First-principles data

C14H12O5 in P-1
functional: r2SCAN+rVV10
bulk over shear modulus: 1.88
longitudinal sound speed: 3.80 km/s
transverse sound speed: 2.12 km/s
mean sound speed: 2.36 km/s
Debye temperature: 337 K
minimum lattice thermal conductivity: 1.0 W/(m K)

Ti5Ta2Nb4 in C2/m, monoclinic
functional: DFT (r2SCAN)
remark: metallic, and in good metals electrons carry most of the heat
bulk over shear modulus: 4.45
longitudinal sound speed: 4.56 km/s
transverse sound speed: 1.89 km/s
mean sound speed: 2.14 km/s
Debye temperature: 245 K
minimum lattice thermal conductivity: 0.68 W/(m K)

LaOSe in Cmce
functional: DFT (r2SCAN)
bulk over shear modulus: 2.11
longitudinal sound speed: 4.81 km/s
transverse sound speed: 2.59 km/s
mean sound speed: 2.90 km/s
Debye temperature: 312 K
minimum lattice thermal conductivity: 0.73 W/(m K)

Ni2CoAl in I4/mmm
functional: DFT (r2SCAN)
remark: metallic, and in good metals electrons carry most of the heat
bulk over shear modulus: 2.31
longitudinal sound speed: 6.31 km/s
transverse sound speed: 3.30 km/s
mean sound speed: 3.70 km/s
Debye temperature: 492 K
minimum lattice thermal conductivity: 1.4 W/(m K)

Gd2MgGe2 in P4/mbm, tetragonal
functional: DFT (r2SCAN)
remark: metallic, and in good metals electrons carry most of the heat
bulk over shear modulus: 1.29
longitudinal sound speed: 4.66 km/s
transverse sound speed: 2.87 km/s
mean sound speed: 3.17 km/s
Debye temperature: 332 K
minimum lattice thermal conductivity: 0.72 W/(m K)

NdMn2O5 in Pbam
functional: r2SCAN+U
bulk over shear modulus: 2.04
longitudinal sound speed: 6.86 km/s
transverse sound speed: 3.73 km/s
mean sound speed: 4.16 km/s
Debye temperature: 547 K
minimum lattice thermal conductivity: 1.6 W/(m K)

Cs2Rb2CdP2 in R-3m, rhombohedral
functional: r2SCAN+rVV10
bulk over shear modulus: 2.55
longitudinal sound speed: 2.65 km/s
transverse sound speed: 1.35 km/s
mean sound speed: 1.51 km/s
Debye temperature: 129 K
minimum lattice thermal conductivity: 0.25 W/(m K)

Sc3Zr3NiTe2 in P-62m
functional: DFT (r2SCAN)
remark: metallic, and in good metals electrons carry most of the heat
bulk over shear modulus: 1.62
longitudinal sound speed: 5.39 km/s
transverse sound speed: 3.14 km/s
mean sound speed: 3.48 km/s
Debye temperature: 375 K
minimum lattice thermal conductivity: 0.85 W/(m K)

BaCa2O3 in P-3m1, trigonal
functional: DFT (r2SCAN)
bulk over shear modulus: 1.67
longitudinal sound speed: 6.19 km/s
transverse sound speed: 3.57 km/s
mean sound speed: 3.96 km/s
Debye temperature: 468 K
minimum lattice thermal conductivity: 1.2 W/(m K)

Y3Ni2Sn4 in C2/m, monoclinic
functional: DFT (r2SCAN)
remark: metallic, and in good metals electrons carry most of the heat
bulk over shear modulus: 1.97
longitudinal sound speed: 4.46 km/s
transverse sound speed: 2.45 km/s
mean sound speed: 2.73 km/s
Debye temperature: 288 K
minimum lattice thermal conductivity: 0.65 W/(m K)

FeGa2F9 in P-3m1, trigonal
functional: r2SCAN+U
bulk over shear modulus: 2.10
longitudinal sound speed: 7.37 km/s
transverse sound speed: 3.98 km/s
mean sound speed: 4.44 km/s
Debye temperature: 553 K
minimum lattice thermal conductivity: 1.5 W/(m K)

C16H30Al2N2O2 in P-1, triclinic
functional: r2SCAN+rVV10
bulk over shear modulus: 1.93
longitudinal sound speed: 3.96 km/s
transverse sound speed: 2.19 km/s
mean sound speed: 2.44 km/s
Debye temperature: 357 K
minimum lattice thermal conductivity: 1.1 W/(m K)

MgRu2O6 in P321, trigonal
functional: DFT (r2SCAN)
bulk over shear modulus: 1.79
longitudinal sound speed: 8.08 km/s
transverse sound speed: 4.57 km/s
mean sound speed: 5.08 km/s
Debye temperature: 699 K
minimum lattice thermal conductivity: 2.0 W/(m K)

SrNbRuAs2 in I-4m2
functional: DFT (r2SCAN)
remark: metallic, and in good metals electrons carry most of the heat
bulk over shear modulus: 4.34
longitudinal sound speed: 4.10 km/s
transverse sound speed: 1.72 km/s
mean sound speed: 1.95 km/s
Debye temperature: 209 K
minimum lattice thermal conductivity: 0.55 W/(m K)

Cr3Ni2N in P4132, cubic
functional: DFT (r2SCAN)
remark: metallic, and in good metals electrons carry most of the heat
bulk over shear modulus: 1.44
longitudinal sound speed: 6.37 km/s
transverse sound speed: 3.82 km/s
mean sound speed: 4.23 km/s
Debye temperature: 570 K
minimum lattice thermal conductivity: 1.6 W/(m K)

PdCu5Si2 in Immm, orthorhombic
functional: DFT (r2SCAN)
remark: metallic, and in good metals electrons carry most of the heat
bulk over shear modulus: 2.81
longitudinal sound speed: 5.44 km/s
transverse sound speed: 2.67 km/s
mean sound speed: 3.00 km/s
Debye temperature: 388 K
minimum lattice thermal conductivity: 1.1 W/(m K)

NbWRh6 in P-6m2
functional: DFT (r2SCAN)
remark: metallic, and in good metals electrons carry most of the heat
bulk over shear modulus: 2.01
longitudinal sound speed: 6.12 km/s
transverse sound speed: 3.35 km/s
mean sound speed: 3.73 km/s
Debye temperature: 459 K
minimum lattice thermal conductivity: 1.2 W/(m K)

YMo2SbO9 in C2/c, monoclinic
functional: DFT (r2SCAN)
bulk over shear modulus: 1.80
longitudinal sound speed: 4.53 km/s
transverse sound speed: 2.56 km/s
mean sound speed: 2.85 km/s
Debye temperature: 339 K
minimum lattice thermal conductivity: 0.86 W/(m K)

TiTa2Nb6 in C2/m, monoclinic
functional: DFT (r2SCAN)
remark: metallic, and in good metals electrons carry most of the heat
bulk over shear modulus: 4.42
longitudinal sound speed: 4.75 km/s
transverse sound speed: 1.98 km/s
mean sound speed: 2.24 km/s
Debye temperature: 255 K
minimum lattice thermal conductivity: 0.71 W/(m K)

diboron trioxide-I
functional: DFT (r2SCAN)
bulk over shear modulus: 1.02
longitudinal sound speed: 6.86 km/s
transverse sound speed: 4.47 km/s
mean sound speed: 4.90 km/s
Debye temperature: 698 K
minimum lattice thermal conductivity: 2.0 W/(m K)
expt.: B2O3 (amorphous): Debye temperature 259 K (from elastic constants, sound velocities); B2O3 (amorphous, glass): longitudinal speed of sound 3.6 km/s (ultrasonic), transverse speed of sound 1.933 km/s (ultrasonic)

Y3BS2 in Fddd
functional: DFT (r2SCAN)
remark: metallic, and in good metals electrons carry most of the heat
bulk over shear modulus: 1.38
longitudinal sound speed: 6.18 km/s
transverse sound speed: 3.75 km/s
mean sound speed: 4.14 km/s
Debye temperature: 448 K
minimum lattice thermal conductivity: 1.0 W/(m K)

Rb3CuCl5 in Ibam, orthorhombic
functional: r2SCAN+rVV10
bulk over shear modulus: 1.77
longitudinal sound speed: 3.06 km/s
transverse sound speed: 1.73 km/s
mean sound speed: 1.93 km/s
Debye temperature: 186 K
minimum lattice thermal conductivity: 0.38 W/(m K)

LaMnCoGe2 in I-4m2, tetragonal
functional: DFT (r2SCAN)
remark: metallic, and in good metals electrons carry most of the heat
bulk over shear modulus: 1.36
longitudinal sound speed: 5.02 km/s
transverse sound speed: 3.06 km/s
mean sound speed: 3.38 km/s
Debye temperature: 381 K
minimum lattice thermal conductivity: 0.89 W/(m K)

YAgZnIn in F-43m, cubic
functional: DFT (r2SCAN)
remark: metallic, and in good metals electrons carry most of the heat
bulk over shear modulus: 2.55
longitudinal sound speed: 3.98 km/s
transverse sound speed: 2.02 km/s
mean sound speed: 2.26 km/s
Debye temperature: 247 K
minimum lattice thermal conductivity: 0.60 W/(m K)

LaPtAlO6 in P312, trigonal
functional: DFT (r2SCAN)
bulk over shear modulus: 2.81
longitudinal sound speed: 5.79 km/s
transverse sound speed: 2.84 km/s
mean sound speed: 3.19 km/s
Debye temperature: 405 K
minimum lattice thermal conductivity: 1.2 W/(m K)

NH4BAsO4F in Cc, monoclinic
functional: r2SCAN+rVV10
bulk over shear modulus: 1.61
longitudinal sound speed: 5.21 km/s
transverse sound speed: 3.04 km/s
mean sound speed: 3.37 km/s
Debye temperature: 478 K
minimum lattice thermal conductivity: 1.4 W/(m K)

Ba7Ir(BO3)6 in R-3, rhombohedral
functional: DFT (r2SCAN)
bulk over shear modulus: 2.36
longitudinal sound speed: 4.60 km/s
transverse sound speed: 2.39 km/s
mean sound speed: 2.68 km/s
Debye temperature: 326 K
minimum lattice thermal conductivity: 0.87 W/(m K)

La4Al6O15 in C2/c, monoclinic
functional: DFT (r2SCAN)
bulk over shear modulus: 2.66
longitudinal sound speed: 5.26 km/s
transverse sound speed: 2.63 km/s
mean sound speed: 2.95 km/s
Debye temperature: 369 K
minimum lattice thermal conductivity: 1.0 W/(m K)

Zr5Mn4Rh in P4/mmm
functional: DFT (r2SCAN)
remark: metallic, and in good metals electrons carry most of the heat
bulk over shear modulus: 2.77
longitudinal sound speed: 4.42 km/s
transverse sound speed: 2.18 km/s
mean sound speed: 2.45 km/s
Debye temperature: 275 K
minimum lattice thermal conductivity: 0.69 W/(m K)

Pd3Pt2Sb in Cmmm, orthorhombic
functional: DFT (r2SCAN)
remark: metallic, and in good metals electrons carry most of the heat
bulk over shear modulus: 4.58
longitudinal sound speed: 4.16 km/s
transverse sound speed: 1.71 km/s
mean sound speed: 1.94 km/s
Debye temperature: 230 K
minimum lattice thermal conductivity: 0.67 W/(m K)

Cs2ScInBr6 in R-3, rhombohedral
functional: r2SCAN+rVV10
bulk over shear modulus: 5.30
longitudinal sound speed: 2.39 km/s
transverse sound speed: 0.93 km/s
mean sound speed: 1.05 km/s
Debye temperature: 94 K
minimum lattice thermal conductivity: 0.21 W/(m K)

CaY3Rh8 in R3m, rhombohedral
functional: DFT (r2SCAN)
remark: metallic, and in good metals electrons carry most of the heat
bulk over shear modulus: 2.50
longitudinal sound speed: 5.24 km/s
transverse sound speed: 2.68 km/s
mean sound speed: 3.00 km/s
Debye temperature: 344 K
minimum lattice thermal conductivity: 0.87 W/(m K)